DFT results

At the HSE06 level, Ba3GeCl2 (space group #15) shows a computed band gap Eg of 0.17 eV. At the r²SCAN+rVV10 level, C9H10N2S (space group #2) shows a dNN(C–H) of 1.08 Å, a dNN(C–N) of 1.33 Å and a dNN(C–S) of 1.67 Å. At the r²SCAN shifted to the HSE06 gap level, MnAlPa2O8 (space group #12) shows an index of refraction for b-polarized light (589 nm) of 2.10, a n (λ = 589 nm, E at 40° to c) of 2.13 and a refractive index at 589 nm for light polarized at 45° to a of 2.28. At the r²SCAN+rVV10 level, PaBr4 (space group #141) shows a Pugh's ratio B/G of 1.86, a longitudinal elastic wave velocity (vl) of 3.24 km s⁻¹, a S-wave velocity VS of 1.81 km s⁻¹, a Debye sound velocity vD of 2.02 km s⁻¹, a characteristic Debye temperature Θ of 191 K and a minimum lattice thermal conductivity of 0.39 W m⁻¹ K⁻¹. At the r2SCAN level, SrMg2Cu2Ge2 (space group #166) shows a formation energy from the elements of -0.38 eV/atom. According to r2SCAN, Y2Pt3AuSi4 (space group #115) has an absorptive part of the interband relative permittivity at 3 eV of 12 and an absorptive part of the interband relative permittivity at 5 eV of 8.1. At the r2SCAN level, MgAu3Ge (space group #2) shows a Vzz(Mg) of 0.36 ×10²¹ V/m², an EFG asymmetry parameter η at the Mg site of 0.97, a Mg quadrupolar coupling constant CQ (absolute value) of 1.75 MHz, a max. NQR freq. (Mg) of 0.466 MHz, a Vzz(Ge) of -7.77 ×10²¹ V/m² and an EFG asymmetry parameter η at the Ge site of 0.20. At the r2SCAN level, Zr2ZnB2 (space group #65) (remark: metallic, and in good metals electrons carry most of the heat) shows a Pugh's ratio B/G of 1.29, a longitudinal elastic wave velocity (vl) of 6.97 km s⁻¹, a S-wave velocity VS of 4.31 km s⁻¹, a Debye sound velocity vD of 4.75 km s⁻¹, a characteristic Debye temperature Θ of 593 K and a minimum lattice thermal conductivity of 1.5 W m⁻¹ K⁻¹. At the r²SCAN+U level, NaMn2CrF8 (space group #65) shows a dNN(Cr–F) of 1.91 Å, a dNN(Mn–F) of 2.07 Å and a dNN(Na–F) of 2.14 Å. According to r2SCAN, La2AgZn2 (space group #12) has an ε1 at 633 nm of -10 and a dielectric loss factor ε″ at 633 nm wavelength of 17. According to r2SCAN, Zr2Fe2Si2C (space group #12) has an elastic constant C46 of -3.6 GPa. According to r2SCAN, Ti5CrCo6 (space group Cmmm) has a Vzz(Cr) of 0.60 ×10²¹ V/m², an EFG asymmetry parameter η at the Cr site of 0.98, a Cr quadrupolar coupling constant CQ (absolute value) of 2.18 MHz and a max. NQR freq. (Cr) of 1.25 MHz. According to r²SCAN+rVV10, DySb (space group Fm-3m) has a compression modulus of 68 GPa. At the r2SCAN level, TlBrO4 (space group #62) shows a Vzz(Tl) of -3.05 ×10²¹ V/m², an EFG asymmetry parameter η at the Tl site of 0.06, a Vzz(Br) of -0.49 ×10²¹ V/m², an EFG asymmetry parameter η at the Br site of 0.35, a Br quadrupolar coupling constant CQ (absolute value) of 3.65 MHz and a max. NQR freq. (Br) of 1.86 MHz. According to r²SCAN+U shifted to the HSE06 gap, TiV2MoO6 (space group #146) has a refractive index at 589 nm (E ⊥ c) of 1.69 and a refractive index n in the crystallographic c direction at λ = 589 nm of 3.18. At the r²SCAN+rVV10 level, C5H6N3NaO7 (space group #11) shows an average QTAIM atomic volume of Na of 8.7 Å³, an average QTAIM atomic volume of C of 8.2 Å³, an average QTAIM atomic volume of O of 16.2 Å³, an average QTAIM atomic volume of N of 10.0 Å³ and an average QTAIM atomic volume of H of 2.8 Å³.